Simulation summary

## GaAs (space group F-43m), Mg on Ga's site at the intrinsic stacking fault on (111), charge -1, relative to its site in the bulk on the polar fault's lower-energy side
PBEsol on rescaled r²SCAN geometries (VASP) results
remark: not checked against measurements; uncertain by about 0.005 eV from the potential step across the fault
relative energy of the site with local hexagonal stacking 0.4 Å from the fault midplane on the cation-face side: -0.038 eV
site energy at 2.9 Å from the fault center toward the anion face (hexagonal stacking): -0.025 eV

## hexagonal carborundum (SiC) (space group P6$_{3}$mc), N substituting for Si at the (0001) single Shockley-type stacking fault, (3,1) in Zhdanov notation,, 4H polytype, Zhdanov numbers counted towards the Si face, charge +1, relative to its cubic site in the bulk on the polar fault's lower-energy side
HSE06 on r²SCAN geometries (VASP) results
remark: not checked against measurements; uncertain by about 0.005 eV from the potential step across the fault
relative energy of the site in a cubic-stacked layer 0.9 Å from the fault centre towards the anion-terminated face: 0.074 eV
relative energy of the site with local hexagonal stacking 1.6 Å from the fault midplane on the cation-face side: 0.148 eV
relative energy of the site in a cubic-stacked layer 3.5 Å from the fault centre towards the anion-terminated face: -0.013 eV

## Si (space group P63/mmc), Sn on Si's site at the I3 (T2) stacking fault on (0001), charge 0, relative to its site in the bulk
HSE06 on r²SCAN geometries (VASP) results
remark: not checked against measurements
segregation energy in a hexagonally stacked layer 1.2 Å from the fault centre: 0.010 eV
E$_{site}$ at d = 2.0 Å from the fault center (cubic layer): 0.047 eV

## cubic gallium(III) phosphide (GaP) (space group F$\bar{4}$3m), Se substituting for P at the (110) antiphase boundary, after sliding sideways from the ideal structure, charge +1, relative to its site in the bulk
r²SCAN (VASP) results
remark: not checked against measurements
site energy at 1.0 Å from the fault center with 1 P and 3 Ga neighbors: 0.528 eV
site energy at 2.9 Å from the fault center with 4 Ga neighbors: -0.008 eV
site energy at 4.8 Å from the fault center with 4 Ga neighbors: 0.002 eV
site energy at 6.8 Å from the fault center with 4 Ga neighbors: 0.008 eV

## cubic aluminium (Al) (space group Fm$\bar{3}$m), Al vacancy at the (111) intrinsic stacking fault, relative to its site in the bulk
RPBE on rescaled r²SCAN geometries (VASP) results
remark: not checked against measurements
segregation energy in a hexagonally stacked layer 1.2 Å from the fault centre: -0.015 eV
E$_{site}$ at d = 3.5 Å from the fault center (cubic layer): -0.020 eV